{"compound": "LiMg2InS4", "space_group": "#82", "method": "r²SCAN+rVV10", "formation enthalpy [eV/atom]": -1.38}
{"compound": "CsCdSb", "space_group": "P63/mmc", "method": "r²SCAN+rVV10", "formation enthalpy [eV/atom]": -0.52}
{"compound": "Na2Mn3F12", "space_group": "#149", "method": "r²SCAN+U", "formation enthalpy [eV/atom]": -2.78}
{"compound": "aragonite-type PbCO3", "method": "r²SCAN+rVV10", "formation enthalpy [eV/atom]": -1.53, "expt.": "formation enthalpy = -699.2 kJ/mol (cerussite, 298.15 K)"}
{"compound": "KAuTe2", "space_group": "#12", "method": "HSEsol", "formation enthalpy [eV/atom]": -0.47}
{"compound": "Na3Cu3As2", "space_group": "#166", "method": "PBE", "formation enthalpy [eV/atom]": -0.30}
{"compound": "Li2CrCl2F2", "space_group": "Fdd2", "method": "r²SCAN+U", "formation enthalpy [eV/atom]": -2.26}
{"compound": "Ca3HgTl", "space_group": "#136", "method": "r²SCAN", "formation enthalpy [eV/atom]": -0.47}
{"compound": "Ac3Bi2As", "space_group": "#164", "method": "r²SCAN", "formation enthalpy [eV/atom]": -1.44}
{"compound": "ordered BaHf0.5Zr0.5O3", "space_group": "#225", "method": "r²SCAN", "formation enthalpy [eV/atom]": -3.62}
{"compound": "Ta5NiSi2", "space_group": "I4/mcm", "method": "r²SCAN", "formation enthalpy [eV/atom]": -0.45}
{"compound": "Cu2Cd Laves phase", "space_group": "#194", "method": "r²SCAN", "formation enthalpy [eV/atom]": 0.00, "expt.": "Cu2Cd (MgZn2 type (C14), P63/mmc): formation enthalpy = -6.4 kJ/mol (298 K)"}